Calculated properties

An O atom (bonded to 3 In; 1.82 Å from the defect) at interstitial H (charge -1; as a hydroxyl; nearest metals In at 2.5 Å, In at 2.6 Å, In at 2.6 Å, In at 2.8 Å and In at 2.9 Å) in a-InZnO (In:Zn = 5:1) was studied in LAK on r²SCAN geometries (remark: such values missed their lab check; a learned potential made the glass; it may ionize in a larger cell; metals trap two of the electrons, and in HSE06 such forms are almost never as stable as charge +1), where its C_Q (e²qQ/h) of ¹⁷O equals 3.44 MHz. An O atom (bonded to 3 Ga; 2.78 Å from the defect) at an O vacancy (charge +2; the missing O was bonded to 3 Ga; nearest metals Ga at 2.2 Å, Ga at 2.5 Å, Ga at 2.6 Å, Ga at 3.1 Å and Zn at 3.1 Å) in a-GaZnO (Ga:Zn = 5:1) was studied in LAK on r²SCAN geometries (remark: such values missed their lab check; a learned potential made the glass), where its C_Q (e²qQ/h) of ¹⁷O equals 4.08 MHz. Within HSE06 on r²SCAN geometries, an O atom (bonded to 3 In; 3.13 Å from the defect) at an O vacancy with one H 3.3 Å away (charge -1; as H on metal; the missing O was bonded to 2 Ga and 1 Zn; the metals nearest to the vacant site are Ga at 1.6 Å, In at 2.0 Å, Ga at 2.2 Å, Zn at 3.3 Å and In at 3.7 Å) in amorphous In-Ga-Zn-O (In:Ga:Zn = 10:1:1) (remark: such values missed their lab check; a learned potential made the glass; it may ionize in a larger cell; metals trap two of the electrons, and in HSE06 such forms are almost never as stable as charge +1; includes a lasting rearrangement of the glass) is found to have a C_Q (e²qQ/h) of ¹⁷O of 5.63 MHz. Within r2SCAN, an O atom (bonded to 3 In and 1 Zn; 3.81 Å from the defect) at two interstitial H from a split H2 (charge 0; as one H on metal and a hydroxyl; the metals nearest to either H are Zn at 1.6 Å, Zn at 1.7 Å, In at 2.6 Å, Zn at 2.6 Å and In at 2.6 Å) in a-InZnO (In:Zn = 2:1) (remark: such values missed their lab check; a learned potential made the glass) is found to have a C_Q (e²qQ/h) of ¹⁷O of -2.71 MHz and an EFG asymmetry parameter η of 0.40. Within r2SCAN, an O atom (bonded to 3 In and 1 Ga; 3.98 Å from the defect) at interstitial H (charge -1; as H on metal; nearest metals Ga at 1.8 Å, In at 2.0 Å, In at 2.7 Å, Ga at 3.2 Å and In at 3.4 Å) in a-InGaO (In:Ga = 1:2) (remark: such values missed their lab check; a learned potential made the glass; usually not the lowest form at this charge) is found to have a C_Q (e²qQ/h) of ¹⁷O of 3.05 MHz and an EFG asymmetry parameter η of 0.60. Within LAK on r²SCAN geometries, an O atom (bonded to 3 In and 1 Zn at 2.04 to 2.19 Å) in amorphous In-Ga-Zn-O (In:Ga:Zn = 4:1:1) (defect-free, melt-quenched sample 7) (remark: such values missed their lab check; a learned potential made the glass) is found to have a C_Q (e²qQ/h) of ¹⁷O of -1.96 MHz. Within r2SCAN, an O atom (bonded to 1 Ga and 2 Zn; 3.02 Å from the defect) at an O vacancy (charge 0; the missing O was bonded to 1 In and 3 Zn; nearest metals Zn at 1.5 Å, In at 1.9 Å, Zn at 2.3 Å, Zn at 2.5 Å and Zn at 3.7 Å) in amorphous In-Ga-Zn-O (In:Ga:Zn = 2:1:2) (remark: such values missed their lab check; a learned potential made the glass) is found to have a C_Q (e²qQ/h) of ¹⁷O of 5.03 MHz and an EFG asymmetry parameter η of 0.18. An O atom (bonded to 2 Ga and 1 Zn at 1.84 to 1.97 Å) (the higher in coupling of 2 such) in amorphous Ga-Zn oxide (Ga:Zn = 1:1) (defect-free, quenched sample 5) was studied in r²SCAN with semicore states (remark: such values missed their lab check; a learned potential made the glass), where its C_Q (e²qQ/h) of ¹⁷O equals 4.90 MHz. Within LAK on r²SCAN geometries, an O atom (bonded to 4 In; 2.74 Å from the defect) at interstitial H (charge -1; as a hydroxyl; nearest metals In at 2.6 Å, In at 2.7 Å, In at 2.7 Å, In at 2.7 Å and In at 2.9 Å) in a-In2O3 (remark: such values missed their lab check; a learned potential made the glass; it may ionize in a larger cell; metals trap two of the electrons, and in HSE06 such forms are almost never as stable as charge +1) is found to have a C_Q (e²qQ/h) of ¹⁷O of 2.36 MHz. Within HSE06 on r²SCAN geometries, an O atom (bonded to 1 Ga and 2 Zn; to 1 Ga and 3 Zn without the defect; 3.49 Å from the defect) at interstitial H (charge -1; as a hydroxyl; nearest metals Ga at 2.4 Å, Zn at 2.6 Å, Zn at 2.7 Å, Zn at 2.8 Å and Zn at 2.8 Å) in a-GaZnO (Ga:Zn = 1:5) (remark: such values missed their lab check; a learned potential made the glass; metals trap two of the electrons, and in HSE06 such forms are almost never as stable as charge +1; includes a lasting rearrangement of the glass) is found to have a C_Q (e²qQ/h) of ¹⁷O of 4.81 MHz. An O atom (bonded to 3 In and 1 Zn; 3.88 Å from the defect) at an O vacancy (charge +2; the missing O was bonded to 4 In; nearest metals In at 2.2 Å, In at 2.4 Å, In at 2.5 Å, In at 2.8 Å and Zn at 3.3 Å) in amorphous In-Ga-Zn oxide (In:Ga:Zn = 3:1:1) was studied in LAK on r²SCAN geometries (remark: such values missed their lab check; a learned potential made the glass; includes a lasting rearrangement of the glass), where its C_Q (e²qQ/h) of ¹⁷O equals -3.00 MHz. An O atom (of a hydroxyl; neighbours Zn at 2.04 Å (which has 4 O), Zn at 2.07 Å (4 O), In at 2.36 Å (5 O); H at 0.966 Å; 0.97 Å from the defect) at an O vacancy holding two H (charge +2; as one H on metal and a hydroxyl; the missing O was bonded to 1 In, 1 Ga and 2 Zn; nearest metals Zn at 2.0 Å, Zn at 2.0 Å, In at 2.2 Å, Ga at 2.4 Å and Zn at 3.4 Å) in amorphous In-Ga-Zn oxide (In:Ga:Zn = 1:1:2) was studied in HSE06 on r²SCAN geometries (remark: such values missed their lab check; a learned potential made the glass), where its C_Q (e²qQ/h) of ¹⁷O equals -6.78 MHz and its EFG asymmetry parameter η equals 0.25. Within r2SCAN, an O atom (bonded to 3 In and 1 Ga; 3.64 Å from the defect) at an O vacancy (charge +2; the missing O was bonded to 3 In and 1 Ga; nearest metals In at 2.3 Å, In at 2.4 Å, Ga at 2.4 Å, In at 2.5 Å and Ga at 3.7 Å) in amorphous In-Ga-Zn-O (In:Ga:Zn = 3:2:1) (remark: such values missed their lab check; a learned potential made the glass) is found to have a C_Q (e²qQ/h) of ¹⁷O of 4.27 MHz and an EFG asymmetry parameter η of 0.53. An O atom (bonded to 3 Ga; 2.56 Å from the defect) at an O vacancy holding one H (charge -1; as H on metal; the missing O was bonded to 3 Ga; nearest metals Ga at 1.9 Å, Ga at 1.9 Å, Ga at 2.0 Å, Ga at 2.6 Å and Ga at 3.2 Å) in a-Ga2O3 was studied in HSE06 on r²SCAN geometries (remark: such values missed their lab check; a learned potential made the glass; metals trap two of the electrons), where its C_Q (e²qQ/h) of ¹⁷O equals 6.66 MHz. An O atom (bonded to 1 Ga and 2 Zn at 1.82 to 1.98 Å) in a-GaZnO (Ga:Zn = 1:2) (defect-free, melt-quenched sample 6) was studied in r²SCAN with semicore states (remark: such values missed their lab check; a learned potential made the glass; the sign means little, as η is near 1), where its C_Q (e²qQ/h) of ¹⁷O equals 4.99 MHz. An O atom (bonded to 4 Zn; 3.92 Å from the defect) at an O vacancy (charge +2; the missing O was bonded to 1 In and 3 Zn; nearest metals Zn at 1.9 Å, Zn at 2.3 Å, In at 2.3 Å, Zn at 2.6 Å and Zn at 2.9 Å) in amorphous In-Zn oxide (In:Zn = 1:2) was studied in HSE06 on r²SCAN geometries (remark: such values missed their lab check; a learned potential made the glass), where its C_Q (e²qQ/h) of ¹⁷O equals 1.33 MHz.